Simulation summary

| Compound | Symmetry | Theory | Result |
|---|---|---|---|
| LaYGe2 | Pmc21 | r2SCAN | average Bader volume per La atom 24.2 Å^3; average Bader volume per Y atom 18.6 Å^3; average Bader volume per Ge atom 28.5 Å^3 |
| NiPdSi | P-62m | r2SCAN | average Bader volume per Ni atom 11.2 Å^3; average Bader volume per Pd atom 15.4 Å^3; average Bader volume per Si atom 10.7 Å^3 |
| HfCuSi | Pnma | r2SCAN | average Bader volume per Hf atom 13.9 Å^3; average Bader volume per Cu atom 13.6 Å^3; average Bader volume per Si atom 17.4 Å^3 |
| AgVTeO6 | P-31c | r2SCAN | average Bader volume per Ag atom 17.7 Å^3; average Bader volume per V atom 6.3 Å^3; average Bader volume per Te atom 8.8 Å^3; average Bader volume per O atom 13.4 Å^3 |
| Mg8Au2In | Imm2 | r2SCAN | average Bader volume per Mg atom 8.1 Å^3; average Bader volume per Au atom 53.7 Å^3; average Bader volume per In atom 53.8 Å^3 |
| CuMnIrS4 | Imma | r2SCAN | average Bader volume per Cu atom 13.8 Å^3; average Bader volume per Mn atom 9.3 Å^3; average Bader volume per Ir atom 15.3 Å^3; average Bader volume per S atom 20.1 Å^3 |
| MgPd2Au | P4/mmm | r2SCAN | average Bader volume per Mg atom 5.5 Å^3; average Bader volume per Pd atom 18.6 Å^3; average Bader volume per Au atom 20.6 Å^3 |
| C12H12Cl4N2O2Pu | P-1 | r2SCAN+rVV10 | average Bader volume per N atom 13.3 Å^3; average Bader volume per H atom 5.2 Å^3; average Bader volume per Pu atom 15.6 Å^3; average Bader volume per C atom 10.4 Å^3; average Bader volume per O atom 16.0 Å^3; average Bader volume per Cl atom 34.2 Å^3 |
| BiO(IO3) | Pca21 | r2SCAN+rVV10 | average Bader volume per Bi atom 17.9 Å^3; average Bader volume per I atom 14.8 Å^3; average Bader volume per O atom 13.9 Å^3 |
| Zr2NbGe | P4/mmm | r2SCAN | average Bader volume per Zr atom 16.2 Å^3; average Bader volume per Nb atom 22.1 Å^3; average Bader volume per Ge atom 22.8 Å^3 |
| CoIr | R-3m | r2SCAN | average Bader volume per Co atom 10.2 Å^3; average Bader volume per Ir atom 15.4 Å^3 |
| Sc5MgAl4 | P4/mmm | r2SCAN | average Bader volume per Sc atom 13.5 Å^3; average Bader volume per Mg atom 15.9 Å^3; average Bader volume per Al atom 27.6 Å^3 |
| SmBS3 | Pna21 | r2SCAN | average Bader volume per Sm atom 17.4 Å^3; average Bader volume per B atom 4.0 Å^3; average Bader volume per S atom 26.0 Å^3 |
| CsLi2I3 | Cmcm | r2SCAN+rVV10 | average Bader volume per Cs atom 43.0 Å^3; average Bader volume per Li atom 3.9 Å^3; average Bader volume per I atom 57.9 Å^3 |
| K4MgU3N8 | R-3m | r2SCAN | average Bader volume per K atom 19.1 Å^3; average Bader volume per Mg atom 5.8 Å^3; average Bader volume per U atom 15.8 Å^3; average Bader volume per N atom 16.5 Å^3 |
| HfZrB4 | Immm | r2SCAN | average Bader volume per Hf atom 11.7 Å^3; average Bader volume per Zr atom 11.6 Å^3; average Bader volume per B atom 9.3 Å^3 |